Computed values

- GaAl3Sb4 (Pm): PET-MAD-S 1.6 (machine-learned potential) elastic Debye temperature 268.1 K
- InGaSb2 (Pmn21): GGA-PBE (remark: doubtful) elastic Debye temperature 205.6 K
- AlIn3Ga4O12 (P-3m1): MACE-MPA-0 (machine-learned potential) elastic Debye temperature 492.9 K
- LiBiSb7InTe14 (Pm, #6): MACE-MPA-0+D3(BJ) (machine-learned potential) elastic Debye temperature 173.9 K
- In4Si3GeO14 (R-3m, #166): SevenNet-0+D3(BJ) (machine-learned potential) elastic Debye temperature 567.0 K
- SnPb3Te4 (Pm-3m): r²SCAN+rVV10 elastic Debye temperature 195.3 K
- Cs4Sn3PbF12 (Im-3m): SevenNet-0 (machine-learned potential) elastic Debye temperature 214.3 K
- SnMg2SiN4 (Pc, #7): GGA-PBEsol elastic Debye temperature 609.8 K
- Zr2Nb2HfN5 (Cm, #8): SevenNet-0 (machine-learned potential) elastic Debye temperature 469.9 K
- SnSi4C2Ge3 (Cm, #8): PET-OMAD-S (machine-learned potential) elastic Debye temperature 468.6 K
- NbTa2CN2 (Amm2, #38): GGA-PBE elastic Debye temperature 550.3 K
- ordered In0.5Ga0.5N (Cm, #8): GGA-PBE elastic Debye temperature 464.4 K
- Sn2SiGeO8 (Pmmm, #47): r²SCAN elastic Debye temperature 661.5 K
- InAlSc2Y2N6 (P2/m, #10): MACE-MPA-0 (machine-learned potential) elastic Debye temperature 632.6 K
- In2Sc2YN5 (I4mm, #107): GGA-PBE elastic Debye temperature 584.6 K
- Pb2SnSr (P4/mmm, #123): MACE-MPA-0 (machine-learned potential) elastic Debye temperature 152.6 K